DFT results

PET-MAD, on structures that it relaxed and DFT didn't run on BaPd₅Sn₃ (Cmcm), (0 1 0)-oriented surface (remark: on (010), O next to Ba, H to Ba and Sn) finished: MLIP activation barrier E_a for H₂O dissociation from the gas phase at MLIP-optimized geometries = 0.02 eV, dissociation barrier of adsorbed H₂O (MLIP, on MLIP-relaxed structures) = 0.68 eV, transition-state energy for H₂O dissociation (MLIP energies and geometries) = 0.02 eV